Computed values

## reaction of H3O⁺(aq) with the low-k SiOCH model cluster Si(OH)3-CH3 that hydrolyzes the Si–C bond, 1 further explicit water, etchant at 1 mol/L, dissociative path
ωB97M-V/SMD//B3LYP-D4 results
remark: this method missed its lab check; in ωB97M-V/SMD it lies below a neighboring minimum, so is no barrier from that side; with so few waters the separated reactants lie too high, so the etchant seems too reactive
ΔG‡(TS2, H transfer) measured from the separated reactants at 25 °C: 131.1 kJ mol⁻¹

## the aqueous cleavage of the Si-Br bond of Si(SiH3)3-Br (a cluster model of silicon after a halogen's etch) by HF, 3 further explicit waters, etchant at 1 mol/L, associative path
PBE0-D3(BJ)/SMD//B3LYP-D4 results
remark: this method missed its lab check; no saddle was found, so a constrained structure stands in for it
G(TS2) − G(separated reactants) for the Si–Br bond-breaking step at 25 °C: 7.2 kJ mol⁻¹

## aqueous reaction SiH(OH)2-NHSiH3 + H2PO4⁻ (Si–N scission, SiN_x cluster model), 3 further explicit waters, etchant at 1 mol/L, associative path
r²SCAN-D4/SMD//B3LYP-D4 results
remark: this method missed its lab check; no saddle was found, so a constrained structure stands in for it; in ωB97M-V/SMD it lies below a neighboring minimum, so is no barrier from that side
G(TS2) − G(separated reactants) for the Si–N bond-breaking step at 25 °C: -6.0 kJ mol⁻¹

## the aqueous cleavage of the Si-Cl bond of Si(SiH3)3-Cl (a cluster model of silicon after a halogen's etch) by NH3, 3 further explicit waters, etchant at 1 mol/L, associative path
PBE0-D3(BJ)/SMD//B3LYP-D4 results
remark: this method missed its lab check; no saddle was found, so a constrained structure stands in for it
G(TS2) − G(separated reactants) for the Si–Cl bond-breaking step at 25 °C: 41.4 kJ mol⁻¹

## the aqueous cleavage of the Si-O bond of Si((CH2)3NH2)(OH)2-OSiH3 (a cluster model of a low-k film or a silane's monolayer) by acid hydrolysis with H3O⁺, 3 further explicit waters, etchant at 1 mol/L, associative path
ωB97M-V/SMD//B3LYP-D4 results
remark: this method missed its lab check; in ωB97M-V/SMD it lies below a neighboring minimum, so is no barrier from that side
ΔG‡(TS2, H transfer) measured from the separated reactants at 25 °C: 57.3 kJ mol⁻¹
ΔG‡ for Si-O cleavage with H transfer via TS3 measured from the separated reactants at 25 °C: 48.5 kJ mol⁻¹

## H3PO4-mediated Ge–O cleavage of Ge(OH)3-OSiH3 in water (cluster model for the oxide of SiGe), 2 further explicit waters, etchant at 1 mol/L, associative path
LC-ωPBE-D3(BJ)/SMD//B3LYP-D4 results
remark: this method missed its lab check; in ωB97M-V/SMD it lies below a neighboring minimum, so is no barrier from that side
ΔG‡(TS2, H transfer) measured from the separated reactants at 25 °C: 33.3 kJ mol⁻¹

## aqueous cleavage of the Si-Si bond of SiH2(NH2)-SiH3 (a cluster model of silicon-rich nitride) by HF, 3 further explicit waters, etchant at 1 mol/L, associative path
r²SCAN-D4/SMD//B3LYP-D4 results
remark: this method missed its lab check; in ωB97M-V/SMD it lies below a neighboring minimum, so is no barrier from that side; a structure keeps a stray imaginary mode
free energy of the second transition state (formation of the Si–O bond) relative to the isolated reactants at 25 °C: 4.1 kJ mol⁻¹

## aqueous cleavage of the Si-P bond of SiH2(OH)-PH2 (a cluster model of phosphorus-doped silicon) by acid hydrolysis with H3O⁺, 3 further explicit waters, etchant at 1 mol/L, direct path with no adduct
ωB97M-V/C-PCM//B3LYP-D4 results
remark: this method missed its lab check; no saddle was found, so a constrained structure stands in for it; probably too high, as the hydronium must stay beside the bond
Gibbs energy of the second transition state relative to the separated reactants (Si-O forms, Si-P breaks and H transfer, 25 °C): 54.5 kJ/mol